Simulation summary

[LDA+U] cubic Cu2GdIn [Fm-3m]: lowest q = 0 optical phonon frequency ν_opt (minus sign if imaginary) = 109.3 cm^-1
[PET-OMat-S (machine-learned potential)] monoclinic ordered BaMg0.5Cd0.5Zn2Au2 [C2/m]: lowest q = 0 optical phonon frequency ν_opt (minus sign if imaginary) = 40.62 cm^-1
[DFT (PBEsol)] trigonal Al2In4PSb5 [P3m1]: lowest q = 0 optical phonon frequency ν_opt (minus sign if imaginary) = 23.51 cm^-1
[r2SCAN meta-GGA] BaNbP2O8 [C2/m], +0.75% uniaxial strain along [100]: lowest q = 0 optical phonon frequency ν_opt (minus sign if imaginary) = 61.83 cm^-1
[DFT (PBEsol)] wurtzite ZnTe [P63mc]: lowest q = 0 optical phonon frequency ν_opt (minus sign if imaginary) = 42.27 cm^-1, orientation-averaged phonon thermal conductivity at 300 K = 17.59 W/mK, 300 K lattice thermal conductivity (LTC) transverse to the c axis = 17.47 W/mK, c-axis κ_lat at 300 K = 17.82 W/mK, lattice thermal conductivity (κ_xx + κ_yy + κ_zz)/3 at 300 K with one isotope per element = 18.23 W/mK [measured: ZnTe (F-43m): thermal conductivity = 0.18 W/(cm K) (300 K, lattice part); ZnTe (cubic, F-43m): thermal conductivity = 0.18 W/(cm K) (300 K)]
[DFT (PBEsol)] triclinic CdHg5S2Se4 [P1], -0.5% biaxial strain in the (001) plane: lowest q = 0 optical phonon frequency ν_opt (minus sign if imaginary) = 21.21 cm^-1
[rigid-ion Morse (force field)] monoclinic Gd2O7Si2 [C2/m], -0.75% biaxial strain in the (100) plane: lowest q = 0 optical phonon frequency ν_opt (minus sign if imaginary) = 92.68 cm^-1
[r2SCAN meta-GGA] tetragonal Ba2OSnSr [P4/mmm]: lowest q = 0 optical phonon frequency ν_opt (minus sign if imaginary) = 51.29 cm^-1
[DFT (PBEsol)] tetragonal CaLiRbSe2 [I-4m2]: lowest q = 0 optical phonon frequency ν_opt (minus sign if imaginary) = 30.70 cm^-1, orientationally averaged electronic relative permittivity ε_r,∞ = 4.059, directionally averaged long-wavelength refractive index = 2.015, Δn (n_e − n_o) = -0.077
[DFT (PBEsol)] orthorhombic ordered Ta2W0.5Mo0.5Cu [Amm2]: lowest q = 0 optical phonon frequency ν_opt (minus sign if imaginary) = 99.41 cm^-1, electron-phonon interaction constant lambda = 0.466, mean free path l_e of conduction electrons at 300 K = 4.172 nm
[DFT (PBEsol)] rhombohedral Cu2InN [R-3m]: lowest q = 0 optical phonon frequency ν_opt (minus sign if imaginary) = 67.36 cm^-1
[r²SCAN+D3(BJ)-ATM] hexagonal OSr [P63mc]: lowest q = 0 optical phonon frequency ν_opt (minus sign if imaginary) = 47.33 cm^-1, orientationally averaged electronic relative permittivity ε_r,∞ = 3.142, directionally averaged long-wavelength refractive index = 1.773, Δn (n_e − n_o) = 0.014 [measured: OSr (Fm-3m): refractive index = 1.871 (at 589 nm); OSr (rock-salt, Fm-3m): electronic permittivity = 3.2]